Formula & Symmetry & Functional & Result \\
\hline
YZn2 & Fd-3m, No. 227 & DFT (r2SCAN) & theoretical density 6.45 g/cm^3; energy relative to competing phases 73 meV per atom; cohesive energy (E_coh) 2.74 eV per atom; electronic DOS g(EF) 0.52 per eV per atom \\
SrSiTeO6 & P312, No. 149 & r²SCAN+rVV10 & theoretical density 4.93 g/cm^3; energy relative to competing phases -4 meV per atom; cohesive energy (E_coh) 5.30 eV per atom \\
Zn4Fe4Rh3VO16 & C2/m, No. 12 & r²SCAN+U & theoretical density 6.04 g/cm^3; energy relative to competing phases 4 meV per atom \\
Ba2SnSb3 & Pnma, No. 62 & r²SCAN+rVV10 & theoretical density 5.87 g/cm^3; energy relative to competing phases 39 meV per atom; cohesive energy (E_coh) 3.56 eV per atom; electronic DOS g(EF) 0.24 per eV per atom \\